DFT results

gas-phase dissociative electron attachment e⁻ + SnMeI → SnI⁻ + CH3
functional: CCSD(T)//ωB97X-D3(BJ)
remark: not checked against measurements
thermodynamic threshold (T = 0 K): 0.77 eV

the gas-phase reaction Si(iBu)Cl3 → SiHCl3 + Me2C=CH2
functional: transition-state theory on ωB97M(2)//PBE0-D3(BJ)
remark: not checked against measurements
decadic logarithm of k∞ in s⁻¹ at a temperature of 200 °C: -19.9
decadic logarithm of k∞ in s⁻¹ at a temperature of 300 °C: -14.2
decadic logarithm of k∞ in s⁻¹ at a temperature of 400 °C: -10.1

amorphous Ta₂O₅ surface bearing 4.7 OH groups per nm², reaction [C5H7O2]* + MoCl5 → Cl* + [C5H7O2]MoCl4* at a full inhibitor layer of acetylacetone (enol) (bound by Hacac + OH* → C5H7O2* + H2O; 3.1 per nm²), surface cell area 1.27 nm², p = 10 Pa
functional: transition-state theory on rev-vdW-DF2//r2SCAN+rVV10
remark: not checked against measurements; a higher saddle may lie on the way; an unconfirmed saddle; one patch of a glass that a learned potential made; the slab has a lower form; with estimated vibrations
log10(k/s⁻¹) from the adsorbed state at 400 °C: 2.2

substitutional defect C_S in an unsupported 1T-ZrS₂ sheet one monolayer thick
functional: r2SCAN+rVV10+SOC
remark: one charge is never the lowest in HSE06 (negative U); such values missed their lab check
ε(2+/+) − Ev: 0.45 eV
Ec − ε(2+/+): 1.04 eV
(+2/+1) charge transition level relative to the vacuum level: -6.31 eV
ε(-/2-) − Ev: 0.77 eV
Ec − ε(-/2-): 0.72 eV
(-1/-2) charge transition level relative to the vacuum level: -5.99 eV

N on O's site in amorphous InGaZnO4 of low density (5.24 g/cm³), at an O site originally bonded to Ga at 1.82 Å, Ga at 1.89 Å, Zn at 2.03 Å
functional: HSE06
remark: a learned potential made the glass; not checked against measurements, and a related check on crystals missed; one site in one model
incorporation energy of ½N₂ into the O vacancy (initial charge 0, final charge -1, Fermi energy at the CBM, negative if exothermic): -0.21 eV
incorporation energy of ½N₂ into the O vacancy (initial charge +2, final charge -1, Fermi energy at the CBM, negative if exothermic): 0.29 eV

hydroxylated α-cristobalite SiO₂(101) (single silanols, 4.9 OH/nm²), surface O atom (bonded to H and Si, and to Ru of the adsorbate; 0.1 Å above the adsorbate-free surface's top heavy atom) beside the adsorbed product of the step O-Ru(C5H5)* + N2H4 → O-Ru(NHNH2)* + CpH (earlier: RuCp2 binds at O-H and loses Cp as CpH), adsorbate coverage of 0.61 per nm²
functional: PBEsol ΔSCF on r2SCAN+rVV10 geometries
remark: its lab check passed, but had no case like this; the product may have lower forms
O 1s BE (vs. E_vac of the adsorbate-free surface, one-point calibration to experiment): 539.66 eV
oxygen 1s core-electron binding energy shift (ΔCEBE) from the same level in the substrate: 1.72 eV

TaN(001)/a-HfO₂/TaN(001) (+4.8 O/nm²), O atom (bonded to 2 Ta at 2.16 to 2.23 Å and 2 Hf at 2.22 to 2.31 Å; 1.8 Å from the defect's centre; 1.9 Å into the amorphous HfO2 from the electrode's outer plane) at an O vacancy (2.0 Å into the amorphous HfO2 from the electrode's outer plane) in a stack
functional: PBEsol ΔSCF on r2SCAN geometries
remark: atoms' shifts narrowly missed their lab check; one small model of the interface; the stack has a lower, rebuilt form; includes a wider rearrangement of the stack; atoms move off their sites; a lower structure may be missing; the shift's zero is unsure by a few tenths of an eV
ΔBE(O 1s) vs. the defect-free a-HfO₂ average at 3–5.5 Å from the metal: -0.25 eV
O 1s binding-energy shift excluding final-state screening, referenced to the average 3 to 5.5 Å from the metal in amorphous HfO₂ without the defect: 0.26 eV
final-state contribution to the O 1s core-level shift relative to the average line 3 to 5.5 Å from the metal in defect-free amorphous HfO₂: -0.51 eV

reaction Ir(acac)3* → Ir(CH3C(O)CC(CH3)O)(acac)2* + H* on Ir(111) precovered with 1.9 acac per nm², 1.61 nm² cell, acac: acetylacetonate
functional: harmonic transition-state theory on rev-vdW-DF2
remark: this method missed its lab check on clean surfaces' barriers; the barrier may be too high, as the path starts above the reactants' lowest state; any barrier to entering the layer is left out; may be too fast, as any rise to the separated fragments isn't counted
log10 of the reactive sticking probability at 300 °C, assuming no blocking by the layer: -7.8

Ru(cyclo[CCHCHCHCH])Cp adsorbed on Ru/Si-terminated CsCl-type RuSi(110)
functional: optB88-vdW//rev-vdW-DF2
remark: the same calculation in rev-vdW-DF2 missed its lab check
formation energy relative to Ru(s), CH₄(g) and H₂(g): 10.62 eV

gaseous NiCl2(py), name: dichloro(pyridine)nickel
functional: ωB97M-V//ωB97X-D3(BJ)
ΔE_relax (anion, neutral geometry → anion geometry): -0.07 eV

surface reaction SiHF₃_ads → SiHF₂_ads + F_ads on single-crystal Rh(111)
functional: harmonic transition-state theory on rev-vdW-DF2
remark: this method missed its lab check on barriers; it probably has a faster way to split; DFT didn't follow the whole path
decadic logarithm of the forward rate coefficient in s⁻¹ at 200 °C: 3.0
decadic logarithm of the forward rate coefficient in s⁻¹ at 300 °C: 4.6
decadic logarithm of the forward rate coefficient in s⁻¹ at 400 °C: 5.7
log10 of the site-normalized backward rate constant in s⁻¹ at unit coverages, 300 °C: 10.7
log10 of the reactive uptake coefficient per gas-surface collision at T = 300 °C: -8.9

perovskite cell of 8 SrTiO₃ units with 4 of its strontium atoms replaced by calcium, one quasi-random cell, (001) film clamped to the lattice of SrMoO3, space group Pm, pseudocubic axes a ≤ b
functional: LDA
remark: not checked against measurements; the perovskite cell's tilts and polarity may come from its cation order; for one orientation of the dopants; the cell is polar, so this may be a frozen ferroelectric's response; omits the quantum motion that keeps real SrTiO3 non-polar; includes local shifts around the defects
point-charge polarization with formal ionic charges: 37.2 μC cm⁻²

gaseous CoOCl, name: chlorooxocobalt
functional: PBE0-D3(BJ)//ωB97X-D3(BJ)
remark: not checked against measurements; the double hybrid and the other functionals disagree; a ground state's spin is unsure
adiabatic ionization potential: 11.02 eV

Σ51 (117)[1-10] symmetric tilt grain boundary in rock-salt ZrN
functional: r2SCAN + Landauer transport
remark: this method missed its lab check on pure metals' clean boundaries; may not be converged
area-normalized resistance: 1.47 fΩ m²
mean probability of electron backscattering at the interface: 61.2 %
Landauer conductance per unit cross-sectional area: 0.4159 ×10¹⁵ S/m²

Hf₀.₇₅Zr₀.₂₅O₂:Ba (Pca2₁, 3.12% cation-site substitution, 1.56% of O sites vacant for charge balance), fully relaxed, one Hf₂₃Zr₈BaO₆₃ special quasirandom structure (SQS), single-domain, x_1 along the long axis and x_3 along P, with P referenced to fluorite
functional: PBEsol
remark: not checked against measurements
piezoelectric modulus e33: -1.41 C/m2
piezoelectric modulus e31: -1.53 C/m2
piezoelectric modulus e32: -1.65 C/m2
piezoelectric modulus e15: -0.25 C/m2
piezoelectric modulus e24: 0.61 C/m2

two-atom system of uncharged S and Se in free space, pair energy minus the sum of the isolated-atom energies, lowest state found
functional: scalar-relativistic r2SCAN
remark: not checked against measurements
pair potential V(r) at r = 0.2 Å: 10195.8 eV
pair potential V(r) at r = 0.25 Å: 6287.3 eV
pair potential V(r) at r = 0.3 Å: 4070.4 eV
pair potential V(r) at r = 0.35 Å: 2771.6 eV
pair potential V(r) at r = 0.4 Å: 1975.6 eV
pair potential V(r) at r = 0.45 Å: 1459.4 eV

cleavage of the Si₂H₃–H bond in gas-phase Si₂H₄, parent molecule: disilene
functional: B2GP-PLYP-D3(BJ)//ωB97X-D3(BJ)
remark: not checked against measurements
bond dissociation energy at 0 K: 3.32 eV

two-atom system of uncharged Be and V in free space, pair energy minus the sum of the isolated-atom energies, lowest state found
functional: scalar-relativistic CCSD(T)
remark: not checked against measurements; less sure, as one determinant describes the pair poorly
pair potential V(r) at r = 1.2 Å: 8.758 eV

a 4-layer stack of WSe2 in AbA BaB AbA BaB stacking, sites lettered from the bottom, anions in capitals
functional: rev-vdW-DF2
remark: not checked against measurements
lattice parameter fixed to that of the isolated monolayer: 3.299 angstrom
areal binding energy per interlayer interface: 23.08 meV Å⁻²
electrostatic potential step Δφ across the slab (vacuum above minus below): 0.0 mV
2D electric polarization along the upward surface normal: 0.000 pC/m

amorphous InGaZnO_x (In/Ga/Zn molar ratio 4/2/3), O atom (bonded to 3 In; 3.31 Å from the defect) at interstitial H (charge -1; as H on metal; nearest metals Zn at 1.7 Å, Zn at 1.8 Å, In at 2.4 Å, In at 3.2 Å and Ga at 3.2 Å)
functional: r2SCAN
remark: not checked against measurements; a learned potential made the glass; usually not the lowest form at this charge; includes a lasting rearrangement of the glass; without the cell's charged background, about 0.2 eV higher per unit of positive charge; with the core hole its sign may differ
O 1s binding energy shift in the initial-state approximation, relative to the O mean in the pristine film: 0.01 eV
ΔEB(O 1s, initial state) with respect to the same site in the defect-free cell: 0.11 eV

one Si atom replacing C in the vicinity of the SiO₂/4H-SiC(112̄0) interface, at a depth of 2.0 Å in the 4H-SiC from interface 2, site bound to 4 Si
functional: HISS
remark: one site in one model; includes a wider rearrangement of the stack; not converged with the cell's size; its depth differs with its charge; the same calculation in HSE06 missed its lab check
U_eff (q = +1): -0.83 eV

WSi2 (I4/mmm), C11b structure, under a constant hydrostatic pressure of 8 GPa, in shear on (110) along [1-11], other stresses relaxed, stress and strain counted from the hydrostatic state
functional: r2SCAN
remark: not checked against measurements
ideal shear strength τ_max (first peak of true stress vs. strain): 33.7 GPa
engineering shear strain at peak shear stress: 24.5 %

Al(CH3CH(CH2)CH3)Cp adsorbed on Al-terminated γ-TiAl(110)
functional: rev-vdW-DF2
net QTAIM charge on the adsorbate: -0.46 e
ΔWF on adsorption, 1.83 nm² per adsorbate: -0.19 eV
largest harmonic frequency of the adsorbed species: 3139 cm-1

CHNH₂* → CHNH* + H* on the Sc/Si-terminated ScSi(010) surface (lattice constants c < a < b)
functional: harmonic transition-state theory on RPBE//rev-vdW-DF2
decadic logarithm of the forward rate coefficient in s⁻¹ at 200 °C: 6.9
decadic logarithm of the forward rate coefficient in s⁻¹ at 300 °C: 8.1
decadic logarithm of the forward rate coefficient in s⁻¹ at 400 °C: 9.0
log10 of the site-normalized backward rate constant in s⁻¹ at unit coverages, 300 °C: 1.1